| Crystal | Space group | Method | Remark | Formation energy from the elements [eV/atom] |
|---|---|---|---|---|
| W3Rh5 | Amm2 | GGA-PBEsol | - | -0.23 |
| PdNi5 | Cmmm, #65 | PET-OMat-S (machine-learned potential) | - | 0.02 |
| InGa2BAs4 | Pmm2 | MACE-MPA-0 (machine-learned potential) | - | -0.08 |
| Au2Sn | I4/mmm, #139 | AM05 | - | -0.13 |
| AgCuMn2O4 | P-6m2, #187 | SCAN+rVV10 | not the ground state; doubtful: it includes the strain energy of another functional's geometry | -1.49 |
| HfZr3Pd8 | Immm, #71 | HSE | - | -0.95 |
| Ti4V | I4/m, #87 | SevenNet-l3i5 (machine-learned potential) | - | 0.01 |
| CsLi2RhCl6 | R-3, #148 | GGA-PBEsol | - | -1.48 |
| V3Mo3Sb2 | R32, #155 | rVV10 | - | -0.02 |
| Ni4MnGe3 | Im-3m, #229 | r²SCAN+rVV10 | not the ground state | -0.16 |
| HgBiOSe | C2, #5 | r²SCAN | - | -0.70 |
| Ca2GaSn | P4/mmm | GGA-PBEsol | - | -0.56 |
| Zr2NbCo6Sn3 | Immm, #71 | r²SCAN | - | -0.35 |
| SrMg2Zn2Ga2 | R-3m, #166 | OFR2 | doubtful: it includes the strain energy of another functional's geometry | -0.30 |
| ZnGaPO | Pca2_1, #29 | DFT-LDA | doubtful: it includes the strain energy of another functional's geometry | -0.97 |
| Na2HgBr2I2 | P1 | GGA-PBEsol | - | -1.06 |